{"compound": "hydroxylated hexagonal La2O3(0001), with 10.0 OH per nm²", "system": "reaction [C4H9S]* + MoCl5 → Cl* + [C4H9S]MoCl4 at a full inhibitor layer of butanethiol (bound by BuSH + OH* → C4H9S* + H2O; 5.8 per nm²), 1.20 nm² cell, gas at 10 Pa", "method": "transition-state theory on optB88-vdW//r2SCAN+rVV10", "remark": "not checked against measurements; a higher saddle may lie on the way; an unconfirmed saddle; other bonds change too; the slab has a lower form; the surface has many forms, and lower ones may exist; with estimated vibrations", "log10(k_−1/s⁻¹) for the reverse step at 400 °C": -19.8}
{"compound": "bare Co(0001) slab", "system": "reaction C6H17N2Si* → CH2* + C5H15N2Si* at a full inhibitor layer of bis(dimethylamino)dimethylsilane (bound by SiMe2(NMe2)2 → SiC6H17N2* + ½ H2; 0.7 per nm²), 1.47 nm² supercell", "method": "transition-state theory on r2SCAN+rVV10", "remark": "this method missed its lab check on layers' densities and losses; the products may lie far above their lowest places; with estimated vibrations", "log10(k_−1/s⁻¹) for the reverse step at 250 °C": 11.9}
{"compound": "clean (100)-oriented TiN surface", "system": "reaction Ru(tmm)(CO)3 → Ru(tmm)(CO)2* + CO* (Ru(tmm)(CO)3 = tricarbonyl(trimethylenemethane)ruthenium) at a full inhibitor layer of acetone (bound by acetone → C3H5O* + ½ H2; 3.4 per nm²), 1.78 nm² slab cell, gas phase at 10 Pa", "method": "transition-state theory on r2SCAN+rVV10", "remark": "not checked against measurements; from a constrained structure, not a true saddle; its electronic state is in doubt; other bonds change too; with estimated vibrations", "log10(k_−1/s⁻¹) for the reverse step at 250 °C": 7.2}
{"compound": "bare Mo(110) slab", "system": "reaction C2H5O* → C2H5* + O* at a full inhibitor layer of ethanol (bound by EtOH → C2H5O* + ½ H2; 5.9 per nm²), 1.54 nm² supercell", "method": "transition-state theory on r2SCAN+rVV10", "remark": "this method missed its lab check on layers' densities and losses; the products may lie far above their lowest places; the reference surface relaxed to a lower form; the top and products are at different molecules of the layer; with estimated vibrations", "log10(k_−1/s⁻¹) for the reverse step at 250 °C": -3.3}
{"compound": "OH-terminated amorphous InGaZnO₄ (6.9 OH nm⁻²)", "system": "reaction Mo(PhEt)2 → Mo(PhEt)* + PhEt (Mo(PhEt)2 = bis(ethylbenzene)molybdenum), 1.16 nm² slab cell, gas phase at 10 Pa", "method": "transition-state theory on r2SCAN+rVV10", "remark": "this method missed its lab check on sticking probabilities; a lower path may exist; crowded by its periodic images; one patch of a glass that a learned potential made; the slab has a lower form", "log10(k_−1/s⁻¹) for the reverse step at 250 °C": 3.5, "log10 of the reactive sticking coefficient at 250 °C": -7.5}
{"compound": "bare W(110)", "system": "reaction [C5H7O2]* + MoOCl4 → Cl* + [C5H7O2]MoOCl3* at a full inhibitor layer of acetylacetone (enol) (bound by Hacac → C5H7O2* + ½ H2; 2.7 per nm²), 1.48 nm² cell, gas at 10 Pa", "method": "transition-state theory on optB88-vdW//r2SCAN+rVV10", "remark": "not checked against measurements; each molecule is taken to wait as the bound ion; from a constrained structure, not a true saddle; other bonds change too; the top may be a constrained point on the way into the layer; with estimated vibrations", "log10(k_−1/s⁻¹) for the reverse step at 400 °C": 10.0}
{"compound": "amorphous WO₃ with an OH density of 4.1 nm⁻², as a model of native W oxide", "system": "reaction O-H* + MoCl5 → O-MoCl4* + HCl at a full inhibitor layer of acetic acid (bound by AcOH + OH* → C2H3O2* + H2O; 3.4 per nm²), 1.46 nm² slab cell, gas phase at 10 Pa", "method": "transition-state theory on r2SCAN+rVV10", "remark": "not checked against measurements; a product has no bond to the surface, and might desorb; a surface atom is drawn up, over an unknown barrier; an unconfirmed saddle; may be too low, as electrons probably enter the slab's coarsely sampled conduction band; one patch of a glass that a learned potential made; with estimated vibrations", "log10(k_−1/s⁻¹) for the reverse step at 400 °C": 2.4}
{"compound": "(OH + H)/Si(100)-(2×1) (1 OH and 1 H per dimer, all OH on the same side of the row)", "system": "reaction O-H* + HfCp(NMe2)3 → O-Hf(C5H5)(NMe2)2* + HNMe2 (HfCp(NMe2)3 = (cyclopentadienyl)tris(dimethylamido)hafnium), 1.18 nm² slab cell, gas phase at 10 Pa", "method": "transition-state theory on optB88-vdW//r2SCAN+rVV10", "remark": "r2SCAN+rVV10 missed its lab check on sticking probabilities", "log10(k_−1/s⁻¹) for the reverse step at 250 °C": 7.8, "log10 of the reactive sticking coefficient at 250 °C": 0.0}
{"compound": "bare Pt(111) slab", "system": "reaction Ru(acac)2(CO)2 → C12H13O6Ru* + H* (by C-H scission; Ru(acac)2(CO)2 = bis(acetylacetonato)dicarbonylruthenium), 1.67 nm² slab cell, gas phase at 10 Pa", "method": "transition-state theory on rev-vdW-DF2//r2SCAN+rVV10", "remark": "this method missed its lab check on sticking probabilities", "log10(k_−1/s⁻¹) for the reverse step at 250 °C": 3.4}
{"compound": "bare Ru(0001) slab", "system": "reaction C8H20NSi* → CH2* + C7H18NSi* at a full inhibitor layer of (tert-butyl)(dimethylamino)dimethylsilane (bound by SiMe2(tBu)(NMe2) → SiC8H20N* + ½ H2; 1.9 per nm²), 1.57 nm² supercell", "method": "transition-state theory on optB88-vdW//r2SCAN+rVV10", "remark": "r2SCAN+rVV10 missed its lab check on layers' densities and losses; other bonds change too; the products may lie far above their lowest places; with estimated vibrations", "log10(k_−1/s⁻¹) for the reverse step at 250 °C": 11.2}
{"compound": "OH-terminated amorphous Al₂O₃ (7.2 OH nm⁻²)", "system": "reaction O-H* + SiMe2(C2H4CF3)(NMe2) → O-SiMe2(C2H4CF3)* + HNMe2 (SiMe2(C2H4CF3)(NMe2) = (dimethylamino)dimethyl(3,3,3-trifluoropropyl)silane), 1.11 nm² slab cell, gas phase at 10 Pa", "method": "transition-state theory on optB88-vdW//r2SCAN+rVV10", "remark": "r2SCAN+rVV10 missed its lab check on sticking probabilities; a higher saddle may lie on the way; one patch of a glass that a learned potential made; the saddle covers only part of the step; the slab has a lower form", "log10(k_−1/s⁻¹) for the reverse step at 250 °C": -3.9}
{"compound": "hydroxylated (0001) surface of wurtzite ZnO with 5.6 bridging OH groups per nm²", "system": "reaction Ru(tmm)(CO)3 → RuC7H6O3* (in which the surface's O-H bond parts; Ru(tmm)(CO)3 = tricarbonyl(trimethylenemethane)ruthenium) at a full inhibitor layer of (dimethylamino)trimethylsilane (bound by SiMe3(NMe2) + H* → SiC3H9* + C2H7N; 2.8 per nm²), less one molecule per cell,, 1.44 nm² slab cell, gas phase at 10 Pa", "method": "transition-state theory on HSE06-D3(BJ)//r2SCAN+rVV10", "remark": "not checked against measurements; other bonds change too; the polar slab has an unscreened field; with estimated vibrations", "log10(k_−1/s⁻¹) for the reverse step at 250 °C": 4.6}
{"compound": "Co native oxide surface model: wurtzite CoO(0001), 5.7 OH/nm², all bridging", "system": "reaction C4H9O3P* + H* → C4H10 + O3P* at a full inhibitor layer of butylphosphonic acid (bound by BuPO3H2 → PC4H10O3* + H*; 2.8 per nm²), 1.40 nm² supercell", "method": "transition-state theory on r2SCAN+rVV10", "remark": "this method missed its lab check on layers' densities and losses; a product that is written as adsorbed lies loose; other bonds change too", "log10(k_−1/s⁻¹) for the reverse step at 250 °C": 3.6, "Arrhenius activation energy of the gaseous product's desorption step, 250 °C [eV]": 0.36, "log₁₀ of the Arrhenius prefactor for desorption of the gaseous reaction product, in s⁻¹, at 250 °C": 16.1, "base-10 logarithm of the product desorption rate constant in s⁻¹ at 250 °C": 12.6}
{"compound": "bare Cu(111) slab", "system": "reaction Ru(tmm)(CO)3 → Ru(tmm)(CO)2* + CO* (Ru(tmm)(CO)3 = tricarbonyl(trimethylenemethane)ruthenium) at a full inhibitor layer of pivalic acid (bound by tBuCOOH → C5H9O2* + ½ H2; 3.4 per nm²), less one molecule per cell,, 1.48 nm² slab cell, gas phase at 10 Pa", "method": "transition-state theory on optB88-vdW//r2SCAN+rVV10", "remark": "not checked against measurements; an unconfirmed saddle; the inhibitors move aside, over an unknown barrier; with estimated vibrations", "log10(k_−1/s⁻¹) for the reverse step at 250 °C": 5.1, "log₁₀ of the forward reaction rate per surface site (s⁻¹) at 250 °C, back reaction ignored": -0.9}
{"compound": "NiSi(010) without adsorbates, in the Pnma convention that takes b as the shortest axis", "system": "reaction C4H9S* → C4H9* + S* at a full inhibitor layer of butanethiol (bound by BuSH → C4H9S* + H*; 4.4 per nm²), 1.13 nm² supercell", "method": "transition-state theory on optB88-vdW//r2SCAN+rVV10", "remark": "r2SCAN+rVV10 missed its lab check on layers' densities and losses; a lower path may exist; the products may lie far above their lowest places; the slab has a lower form; with estimated vibrations", "log10(k_−1/s⁻¹) for the reverse step at 250 °C": 9.0}
{"compound": "Si0.5Ge0.5(100)-(2×1), with one H on each dimer atom", "system": "reaction MoOCl4 → MoCl4* + O*, 1.22 nm² cell, gas at 10 Pa", "method": "transition-state theory on HSE06-D3(BJ)//r2SCAN+rVV10", "remark": "r2SCAN+rVV10 missed its lab check on sticking probabilities; a higher saddle may lie on the way; one random arrangement of the alloy; other bonds change too; with estimated vibrations", "log10(k_−1/s⁻¹) for the reverse step at 250 °C": -5.8}